First-principles data

DFT-r2SCAN predicts that Na5H3F2 (space group C2/m, No. 12) has a ρ_calc of 1.995 g/cm³, an average nearest-neighbor distance of 2.328 angstrom, a cell length a of 11.02 angstrom, a cell length b of 3.324 angstrom, a lattice parameter c of 8.145 angstrom and a conventional-cell β of 119.5 degrees.
DFT-r2SCAN predicts that Ta2CAs (space group R3m, No. 160) has a ρ_calc of 13.19 g/cm³, an average nearest-neighbor distance of 2.328 angstrom, a cell length a of 3.291 angstrom, a lattice parameter c of 18.08 angstrom and an average of the 3 shortest interatomic distances from the Ta site of 2.224 angstrom.
DFT-HSE06 gives Ag2Al2Se3S (space group C2, No. 5) a ρ_calc of 4.680 g/cm³, an average nearest-neighbor distance of 2.393 angstrom, a cell length a of 12.26 angstrom, a cell length b of 5.981 angstrom, a lattice parameter c of 5.907 angstrom and a conventional-cell β of 118.1 degrees.
DFT-r2SCAN gives TaTiMoP3 (space group R3, No. 146) a ρ_calc of 7.628 g/cm³, an average nearest-neighbor distance of 2.486 angstrom, a cell length a of 5.677 angstrom, a lattice parameter c of 9.772 angstrom and an average of the 6 shortest interatomic distances from the Ti site of 2.494 angstrom.
DFT-r2SCAN gives Ta2Nb2AsN3 (space group Pmm2, No. 25) a ρ_calc of 11.12 g/cm³, an average nearest-neighbor distance of 2.300 angstrom, a cell length a of 2.984 angstrom, a cell length b of 3.032 angstrom, a lattice parameter c of 10.97 angstrom and an average of the 6 shortest interatomic distances from the N site of 2.278 angstrom.
DFT-PBEsol gives fluorite CaF2 a ρ_calc of 3.260 g/cm³, an average nearest-neighbor distance of 2.346 angstrom, a cell length a of 5.418 angstrom and an average of the 8 shortest interatomic distances from the Ca site of 2.346 angstrom. In the lab, it shows a density of 3.18 g/cm³ (natural) and a = 5.463 Å.
DFT-PBEsol gives DyCu4In (space group F-43m, No. 216) a ρ_calc of 9.747 g/cm³, an average nearest-neighbor distance of 2.658 angstrom, a cell length a of 7.128 angstrom and an average of the 16 shortest interatomic distances from the Dy site of 2.989 angstrom.
DFT-r2SCAN gives Sc4YN5 (space group I4/m, No. 87) a ρ_calc of 4.634 g/cm³, an average nearest-neighbor distance of 2.230 angstrom, a cell length a of 7.258 angstrom, a lattice parameter c of 4.609 angstrom and an average of the 6 shortest interatomic distances from the Y site of 2.344 angstrom.
DFT-r2SCAN gives TiFeNiAl (space group F-43m, No. 216) (biaxially strained by +4.5% in the (001) plane) a ρ_calc of 5.996 g/cm³, an average nearest-neighbor distance of 2.576 angstrom, a distance from aluminum to the closest atom in its first coordination shell of 2.576 angstrom, a distance from Al to its farthest first-shell neighbor of 2.576 angstrom and an out-of-plane strain normal to (001) of -3.457 %.
DFT-r2SCAN predicts that ScAgZnAl (space group F-43m) (+3% biaxial strain in the (001) plane) has a ρ_calc of 5.890 g/cm³, an average nearest-neighbor distance of 2.824 angstrom, a distance from zinc to the closest atom in its first coordination shell of 2.824 angstrom, a distance from Zn to its farthest first-shell neighbor of 2.824 angstrom and an out-of-plane strain normal to (001) of -3.599 %.
r²SCAN+rVV10 gives GeSc4STe6 (space group P-3m1, No. 164) a ρ_calc of 5.223 g/cm³, an average nearest-neighbor distance of 2.847 angstrom, a cell length a of 4.054 angstrom, a lattice parameter c of 23.46 angstrom and an average of the 6 shortest interatomic distances from the Sc site of 2.875 angstrom.
DFT-r2SCAN predicts that Ba2SrZnS4 (space group P2/m, No. 10) has a ρ_calc of 4.182 g/cm³, an average nearest-neighbor distance of 2.866 angstrom, a cell length a of 7.539 angstrom, a cell length b of 4.138 angstrom, a lattice parameter c of 7.598 angstrom and a conventional-cell β of 111.4 degrees.